First-principles data

crystal	system	functional	remark	result
loss of one O atom from adsorbed CHCHCCHO to the Ir(100) surface, leaving CHCHCCH* and O*	-	rev-vdW-DF2	this method missed its lab check; the barrier may be too low, as DFT didn't follow the whole path	activation energy from the adsorbed reactant 1.12 eV
HCOOH* → CHOH* + O* on Ru(0001) with 1.3 chd per nm²	1.59 nm² cell, chd: 1,3-cyclohexadiene	optB88-vdW//rev-vdW-DF2	the same calculation in rev-vdW-DF2 missed its lab check on clean surfaces' barriers; the search may have missed a lower arrangement of the layer	activation energy from the adsorbed reactant 0.66 eV
CH$_{3}$(ads) → CH$_{2}$(ads) + H(ads) on Al/Cu-terminated θ-CuAl$_{2}$(101)	-	optB88-vdW//rev-vdW-DF2	the same calculation in rev-vdW-DF2 missed its lab check	activation energy from the adsorbed reactant 1.42 eV
elementary step MoF$_{6}$* → MoF$_{5}$* + F* on CO-covered Mo(110) with 10.7 preadsorbed CO per nm²	slab area 1.12 × 10⁻¹⁴ cm² per cell	rev-vdW-DF2	this method missed its lab check on clean surfaces' barriers	activation energy from the adsorbed reactant 0.28 eV
HCOOH(a) → CHOH(a) + O(a) on the Rh(111) surface with a preadsorbed fluorine density of 9.9 atoms/nm²	slab area 1.01 × 10⁻¹⁴ cm² per cell	r2SCAN+rVV10//rev-vdW-DF2	the same calculation in rev-vdW-DF2 missed its lab check on clean surfaces' barriers; the barrier may be too high, as the path starts above the reactants' lowest state; only an estimate, as no saddle converged; the slab's lower magnetic state isn't used	activation energy from the adsorbed reactant 2.60 eV; activation energy of the reverse reaction from the separately adsorbed products 1.83 eV; apparent activation barrier, referenced to the gas-phase reactant 0.93 eV